Calculations on D023 ZrAl3 [I4/mmm] with derived from the RPA on formation and cohesion (on r2SCAN's orbitals) yield a negative of the RPA specific enthalpy of formation of 1.165 kJ/g.